{"formula": "wurtzite GaN", "sg": "P6_3mc, hexagonal", "case": "complex of a Ga vacancy and S replacing N, N↑ − N↓ equivalent to 3 μB at q = +1 and 2 μB at q = 0, higher-lying local minimum at q = 0", "xc": "HISS", "remark": "the spin is unsure; this method missed its lab check", "(+1/0) thermodynamic transition level above the valence band edge [eV]": 1.61, "(+1/0) thermodynamic transition level below the conduction band edge [eV]": 2.45}
{"formula": "an adatom of Y on free-standing monolayer 1T-PtSe2", "xc": "rev-vdW-DF2", "remark": "such values missed their lab check", "(+2/+1) thermodynamic transition level above the valence band edge [eV]": -0.57, "(+2/+1) thermodynamic transition level below the conduction band edge [eV]": 1.87, "ε(+2/+1) vs. vacuum [eV]": -6.43}
{"formula": "cubic SrTiO3", "sg": "Pm-3m, cubic", "case": "interstitial W", "xc": "HSE06", "remark": "a lower state may be missing; spin-orbit coupling matters here, and is left out; less sure for a partly filled d or f shell; the host's gap is unsure; this method missed its lab check", "(+3/+1) thermodynamic transition level above the valence band edge [eV]": 3.05, "(+3/+1) thermodynamic transition level below the conduction band edge [eV]": 0.28}
{"formula": "MgZn3Se4", "sg": "P-43m, cubic", "case": "Sb replacing Zn, chemically ordered alloy", "xc": "DD-RSH-CAM", "(0/-1) thermodynamic transition level above the valence band edge [eV]": 2.94, "(0/-1) thermodynamic transition level below the conduction band edge [eV]": 0.43}
{"formula": "zircon (ZrSiO4)", "case": "Zr vacancy, N↑ − N↓ equivalent to 1 μB at q = -3 and 0 μB at q = -4", "xc": "HSE06", "remark": "one charge is never the lowest (negative U)", "(-3/-4) thermodynamic transition level above the valence band edge [eV]": 1.83, "(-3/-4) thermodynamic transition level below the conduction band edge [eV]": 4.62}
{"formula": "Ga3AlP4", "sg": "P-43m, cubic", "case": "F replacing P, chemically ordered alloy", "xc": "G0W0 from r²SCAN + r²SCAN relaxation energies", "remark": "a charge may not be stable; not converged with the cell's size; not checked against measurements", "(0/-2) thermodynamic transition level above the valence band edge [eV]": 2.31}
{"formula": "HfO2", "sg": "Pca2_1, orthorhombic", "case": "interstitial Al", "xc": "r²SCAN with HSE06 band edges", "remark": "a lower state may be missing; the host's gap may be too narrow", "(+3/+1) thermodynamic transition level above the valence band edge [eV]": 4.58, "(+3/+1) thermodynamic transition level below the conduction band edge [eV]": 1.50}
{"formula": "zinc-blende ZnS", "case": "interstitial Si", "xc": "HSE06", "remark": "a lower state may be missing; the guest may have taken a host atom's site; the host's gap may be too narrow; this method missed its lab check", "(+2/0) thermodynamic transition level above the valence band edge [eV]": 1.94, "(+2/0) thermodynamic transition level below the conduction band edge [eV]": 1.43}
{"formula": "ScAl7N8", "sg": "Cm, monoclinic", "case": "Nb replacing Sc, chemically ordered alloy", "xc": "DD-RSH-CAM", "remark": "less sure for a partly filled d or f shell", "(+2/+1) thermodynamic transition level above the valence band edge [eV]": 3.51, "(+2/+1) thermodynamic transition level below the conduction band edge [eV]": 2.50, "(+1/0) thermodynamic transition level above the valence band edge [eV]": 4.27, "(+1/0) thermodynamic transition level below the conduction band edge [eV]": 1.74, "(0/-1) thermodynamic transition level above the valence band edge [eV]": 5.68, "(0/-1) thermodynamic transition level below the conduction band edge [eV]": 0.32}
{"formula": "Ga7AlAs8", "sg": "F-43m, cubic", "case": "Ir replacing Al, chemically ordered alloy", "xc": "DD-RSH-CAM", "remark": "spin-orbit coupling matters here, and is left out; less sure for a partly filled d or f shell; a charge may not be stable", "(-1/-2) thermodynamic transition level above the valence band edge [eV]": 1.51, "(-1/-2) thermodynamic transition level below the conduction band edge [eV]": 0.19}
{"formula": "tetragonal MgF2", "case": "Pb replacing Mg", "xc": "HSE06", "remark": "spin-orbit coupling matters here, and is left out; a charge may not be stable; the host's gap may be too narrow", "(-1/-2) thermodynamic transition level above the valence band edge [eV]": 9.46, "(-1/-2) thermodynamic transition level below the conduction band edge [eV]": 0.00}
{"formula": "rutile SnO2", "sg": "P42/mnm", "case": "In on Sn's site, net spin 2 μB at charge +1 and 1 μB at charge 0", "xc": "DD-r²SCAN", "(+1/0) thermodynamic transition level above the valence band edge [eV]": 0.93, "(+1/0) thermodynamic transition level below the conduction band edge [eV]": 3.05}
{"formula": "HfZrO4", "sg": "P2_1, monoclinic", "case": "La replacing Zr, chemically ordered alloy", "xc": "DD-RSH-CAM", "remark": "less sure for a partly filled d or f shell; this method missed its lab check", "(+1/-1) thermodynamic transition level above the valence band edge [eV]": 1.55, "(+1/-1) thermodynamic transition level below the conduction band edge [eV]": 5.17}
{"formula": "cubic ZnTe", "case": "Cu replacing Zn, N↑ − N↓ equivalent to 1 μB at q = 0 and 0 μB at q = -1", "xc": "r2SCAN", "remark": "depends on the cell's size; this method missed its lab check", "(0/-1) thermodynamic transition level above the valence band edge [eV]": 0.20, "(0/-1) thermodynamic transition level below the conduction band edge [eV]": 1.60, "experiment": "ZnTe (F-43m): defect level above the valence band = 150 meV (for Cu, acceptor), defect level above the valence band = 148 meV (for Cu, acceptor)"}
{"formula": "2H-AlN", "case": "P replacing Al, N↑ − N↓ equivalent to 1 μB at q = -1 and 0 μB at q = -2", "xc": "r2SCAN", "remark": "one charge is never the lowest (negative U); this method missed its lab check", "(-1/-2) thermodynamic transition level above the valence band edge [eV]": 4.00, "(-1/-2) thermodynamic transition level below the conduction band edge [eV]": 0.90}
{"formula": "rutile TiO2", "case": "Ti vacancy, N↑ − N↓ equivalent to 0 μB at q = -2 and 1 μB at q = -3, higher-lying local minimum at q = -3", "xc": "DD-r²SCAN", "remark": "one charge is never the lowest (negative U); depends on the cell's size", "(-2/-3) thermodynamic transition level above the valence band edge [eV]": 3.00, "(-2/-3) thermodynamic transition level below the conduction band edge [eV]": 0.47}
{"formula": "YAG (Y3Al5O12)", "sg": "Ia-3d", "case": "Au on Y's site", "xc": "HSE06", "remark": "spin-orbit coupling matters here, and is left out; less sure for a partly filled d or f shell; the host's gap may be too narrow", "(+1/0) thermodynamic transition level above the valence band edge [eV]": 0.95, "(+1/0) thermodynamic transition level below the conduction band edge [eV]": 5.33, "(0/-1) thermodynamic transition level above the valence band edge [eV]": 2.53, "(0/-1) thermodynamic transition level below the conduction band edge [eV]": 3.76, "(-1/-2) thermodynamic transition level above the valence band edge [eV]": 3.58, "(-1/-2) thermodynamic transition level below the conduction band edge [eV]": 2.71}
{"formula": "an extra Ti atom in amorphous Al3O3N", "case": "mean over cells' lowest sites", "xc": "PBEsol on r²SCAN geometries", "remark": "not checked against measurements; a learned potential made the glass", "(+4/+3) thermodynamic transition level above the valence band edge [eV]": 1.64}
{"formula": "ZB GaAs", "case": "complex of a Ga vacancy and Be replacing Ga, N↑ − N↓ equivalent to 3 μB at q = -1 and 2 μB at q = -2, higher-lying local minimum at q = -1", "xc": "HISS", "remark": "the spin is unsure; the pair isn't bound at some charges; this method missed its lab check", "(-1/-2) thermodynamic transition level above the valence band edge [eV]": 0.53, "(-1/-2) thermodynamic transition level below the conduction band edge [eV]": 1.19}
{"formula": "palladium interstitial in hydrogenated SiCN glass, 39 at.% hydrogen", "case": "average of the lowest-energy sites of the cells", "xc": "HSE06 on r²SCAN geometries", "remark": "not checked against measurements; the glass is a bond-switching model", "(+2/0) thermodynamic transition level above the valence band edge [eV]": 0.89, "(0/-1) thermodynamic transition level above the valence band edge [eV]": 3.84}
{"formula": "MgZnO2", "sg": "Pmc2_1, orthorhombic", "case": "Sb replacing Mg, chemically ordered alloy", "xc": "HSE06", "remark": "the host's gap may be too narrow", "(+3/+1) thermodynamic transition level above the valence band edge [eV]": 1.85, "(+3/+1) thermodynamic transition level below the conduction band edge [eV]": 2.01}
{"formula": "2H-MoSe2", "sg": "P6_3/mmc, hexagonal", "case": "interstitial W", "xc": "DD-RSH-CAM", "remark": "a lower state may be missing; spin-orbit coupling matters here, and is left out; less sure for a partly filled d or f shell; this method missed its lab check", "(+3/+2) thermodynamic transition level above the valence band edge [eV]": 0.43, "(+3/+2) thermodynamic transition level below the conduction band edge [eV]": 0.96, "(+2/0) thermodynamic transition level above the valence band edge [eV]": 0.65, "(+2/0) thermodynamic transition level below the conduction band edge [eV]": 0.73}
{"formula": "single Co impurity atom in glassy SiOₓ with x = 1.75", "case": "average of the lowest-energy sites of the cells", "xc": "r²SCAN+rVV10 on r²SCAN geometries", "remark": "not checked against measurements; the glass is a bond-switching model; charge or spin leaves the guest in some cells; inside a band", "(+3/+2) thermodynamic transition level above the valence band edge [eV]": -1.01}
{"formula": "InGaZnO4", "sg": "P2/m, monoclinic", "case": "complex of a Zn vacancy and Al replacing Ga, ordered-cation model, N↑ − N↓ equivalent to 1 μB at q = -1 and 0 μB at q = -2", "xc": "r2SCAN", "remark": "one charge is never the lowest (negative U); this method missed its lab check", "(-1/-2) thermodynamic transition level above the valence band edge [eV]": 0.52, "(-1/-2) thermodynamic transition level below the conduction band edge [eV]": 1.28}
{"formula": "an extra W atom in amorphous SiOₓ with x = 1.5", "case": "mean over cells' lowest sites", "xc": "r2SCAN", "remark": "not checked against measurements; the glass is a bond-switching model", "(+1/0) thermodynamic transition level above the valence band edge [eV]": 0.58}
{"formula": "Ir atom inserted into amorphous Si2N2O", "case": "average of the lowest-energy sites of the cells", "xc": "HSE06 on r²SCAN geometries", "remark": "not checked against measurements; a learned potential made the glass; the guest binds to a flaw of the glass in some cells", "(+2/+1) thermodynamic transition level above the valence band edge [eV]": 0.52, "(+1/0) thermodynamic transition level above the valence band edge [eV]": 0.94, "(0/-1) thermodynamic transition level above the valence band edge [eV]": 2.19}
{"formula": "MgO", "sg": "Fm-3m", "case": "Pt on Mg's site, net spin 1 μB at charge +1 and 2 μB at charge 0", "xc": "DD-r²SCAN", "(+1/0) thermodynamic transition level above the valence band edge [eV]": 4.14, "(+1/0) thermodynamic transition level below the conduction band edge [eV]": 4.48}
{"formula": "Zr_S defect in a free-standing 2H-WS2 monolayer", "xc": "rev-vdW-DF2", "remark": "such values missed their lab check", "(+1/0) thermodynamic transition level above the valence band edge [eV]": 0.05, "(+1/0) thermodynamic transition level below the conduction band edge [eV]": 1.81, "ε(+1/0) vs. vacuum [eV]": -5.88, "(0/-1) thermodynamic transition level above the valence band edge [eV]": 2.21, "(0/-1) thermodynamic transition level below the conduction band edge [eV]": -0.34, "ε(0/-1) vs. vacuum [eV]": -3.72}
{"formula": "β-Si3N4", "sg": "P63/m", "case": "Al on Si's site next to Si on N's site, on the N site with 3 Si neighbours at a mean 1.74 Å, net spin 1 μB at charge -1 and 0 μB at charge -2", "xc": "DD-r²SCAN", "remark": "one charge is never the lowest (negative U); the pair isn't bound at some charges", "(-1/-2) thermodynamic transition level above the valence band edge [eV]": 4.09, "(-1/-2) thermodynamic transition level below the conduction band edge [eV]": 2.86}
{"formula": "diamond cubic Si", "case": "complex of interstitial C and substitutional N, N↑ − N↓ equivalent to 1 μB at q = 0 and 0 μB at q = -1", "xc": "r2SCAN", "remark": "this method missed its lab check", "(0/-1) thermodynamic transition level above the valence band edge [eV]": 0.72, "(0/-1) thermodynamic transition level below the conduction band edge [eV]": 0.06}
{"formula": "isolated Al adatom on an unsupported SnO monolayer", "xc": "r²SCAN+rVV10", "remark": "the same atoms are lower as another defect; an unsure charge correction; such values missed their lab check", "(-1/-2) thermodynamic transition level above the valence band edge [eV]": 4.03, "(-1/-2) thermodynamic transition level below the conduction band edge [eV]": -0.62, "ε(-1/-2) vs. vacuum [eV]": -1.82}
{"formula": "isolated H adatom on an unsupported WSi2N4 monolayer", "xc": "r²SCAN+rVV10 + spin-orbit coupling", "remark": "one charge is never the lowest in HSE06 (negative U); such values missed their lab check", "(+1/0) thermodynamic transition level above the valence band edge [eV]": 0.96, "(+1/0) thermodynamic transition level below the conduction band edge [eV]": 1.27, "ε(+1/0) vs. vacuum [eV]": -4.26, "(0/-1) thermodynamic transition level above the valence band edge [eV]": 0.62, "(0/-1) thermodynamic transition level below the conduction band edge [eV]": 1.61, "ε(0/-1) vs. vacuum [eV]": -4.60}